{"compound": "Ti2Si", "space_group": "I4/mcm, tetragonal", "method": "r2SCAN meta-GGA", "minimum Grüneisen parameter of zone-center modes above 50 cm⁻¹": 1.22, "mode Grüneisen parameter of the highest-frequency zone-center phonon": 1.80, "pressure derivative of the highest zone-centre vibrational frequency [cm⁻¹ per GPa]": 5.60, "frequency of the highest optical mode at q = 0 neglecting LO–TO splitting [cm⁻¹]": 454, "dω/dP of the highest Raman-active mode [cm⁻¹ per GPa]": 3.61, "hydrostatic bulk modulus [GPa]": 146}